Simulation summary

crystal; symmetry; system; functional; remark; result
MgNi4Ga3; R-3m; at 2 GPa; DFT (PBEsol); -; DOS near E_F (about ±0.2 eV) 0.440 states/eV per atom
HfZrMo4O16 (hafnium zirconium molybdenum oxide); C2; under 5 GPa; r2SCAN meta-GGA; -; volume 12 Å³/atom
CdCr2GeO6; R3; -; SevenNet-0 (machine-learned potential); -; "elastic stiffness coefficient c44 65.48 GPa; ν_VRH 0.331; aggregate compressional wave velocity V_P 6.678 km/s; polycrystalline shear wave velocity 3.358 km/s; θ_D from elastic constants 505.8 K"
C2N4O4S3; C2/c; under 3 GPa; rVV10; without LO-TO splitting; ω_max(Γ) 1464 1/cm
C10H10Cl4N2Pt; C2/m; under 1.5 GPa; DD-r2SCANH; -; calculated energy gap 3.1 eV
Y4Co4InGa; C2; spins ferromagnetic; r2SCAN meta-GGA; -; enthalpy of formation -0.3 eV atom⁻¹
MgPb3S3Se; R3m; -; SevenNet-l3i5 (machine-learned potential); -; enthalpy of formation -0.7 eV atom⁻¹
A15 Zr3Sn; -; -; HSE06 hybrid DFT; -; "ν_VRH 0.339; aggregate compressional wave velocity V_P 4.673 km/s; polycrystalline shear wave velocity 2.309 km/s; θ_D from elastic constants 274.4 K"